First-principles data

DFT-PBE gives MgZnO2 (space group No. 115) (+2% (001) biaxial strain) a cell parameter a of 3.350 Å, a cell length c of 4.406 Å, a crystal density of 4.087 g/cm3, an average nearest-neighbor distance of 1.999 Å, a shortest O–neighbor distance in the first coordination shell of 1.993 Å and a longest O–X distance (X = first-shell neighbor) of 2.017 Å.

PBE+D3(BJ) predicts that In3GaSe4 (space group P3m1) (+2.4% uniaxial strain along [1-100]) has a cell parameter a of 4.028 Å, a cell length c of 16.50 Å, a crystal density of 5.309 g/cm3, an average nearest-neighbor distance of 2.619 Å, a shortest In–neighbor distance in the first coordination shell of 2.629 Å and a longest In–X distance (X = first-shell neighbor) of 2.791 Å.